DFT results

When MoOsBe4 [#216] is calculated with r2SCAN meta-GGA, the ΔE_f is -0.36 eV per atom.

We ran r2SCAN meta-GGA on HoPt2Si2 [#129] and found that its ΔE_f is -1.16 eV per atom.

When hcp Dy [#194] (without spin polarization) is calculated with r2SCAN meta-GGA, the ΔE_f is 0.00 eV per atom.

When Mn2RhTe6 [#14] is calculated with r2SCAN meta-GGA, the ΔE_f is -0.37 eV per atom.

We ran r²SCAN+rVV10 on Rb2Cu2ZrTe4 [C222] and found that its ΔE_f is -0.88 eV per atom.

We ran r2SCAN meta-GGA on Sc2Co2Ni15 [#166] and found that its ΔE_f is -0.13 eV per atom.

We ran r²SCANh on perovskite LaPdO3 and found that its ΔE_f is -2.13 eV per atom.

When Pt2Au3 [#166] is calculated with r²SCAN+rVV10, the ΔE_f is 0.03 eV per atom.

We ran r2SCAN meta-GGA on Sr24Hf3MoO32 [#123] and found that its ΔE_f is -3.08 eV per atom.

We ran r²SCAN+rVV10 on MnGe2Te4 [#166] and found that its ΔE_f is -0.21 eV per atom.

When Ca2PbO4 [#55] is calculated with HSE06 hybrid DFT, the ΔE_f is -2.14 eV per atom.

When ordered Hg0.2Cd0.8Te [#82] is calculated with r²SCAN+rVV10, the ΔE_f is -0.45 eV per atom.

We ran r2SCAN meta-GGA on Cu2IrO5 [#15] and found that its ΔE_f is -0.69 eV per atom.

We ran r²SCAN+D4 on orthorhombic Zr3N4 and found that its ΔE_f is -1.88 eV per atom.

We ran r2SCAN meta-GGA on Y6CoBi2 [#44] and found that its ΔE_f is -0.55 eV per atom.

We ran r²SCAN+rVV10 on LaGaOS2 [Pbcm] and found that its ΔE_f is -2.20 eV per atom.

We ran r2SCAN meta-GGA on ScTi16Fe15 [#225] and found that its ΔE_f is -0.16 eV per atom.

We ran r2SCAN meta-GGA on BaPt2In3 [C2/m] and found that its ΔE_f is -0.72 eV per atom.

We ran r2SCAN meta-GGA on MgTa2O6 [P321] and found that its ΔE_f is -3.12 eV per atom.

We ran r²SCAN+rVV10 on GeSiTe3 [#2] and found that its ΔE_f is -0.03 eV per atom.

When SrAg2Al3 [P6/mmm] is calculated with r2SCAN meta-GGA, the ΔE_f is -0.30 eV per atom.

When Ni3Pd4 [#12] is calculated with r2SCAN meta-GGA, the ΔE_f is 0.03 eV per atom.

We ran HSEsol on CaZn7Sn8As16 [#82] and found that its ΔE_f is -0.26 eV per atom.

We ran HSE06 hybrid DFT on ordered MgTe0.25Se0.75 [#215] and found that its ΔE_f is -1.30 eV per atom.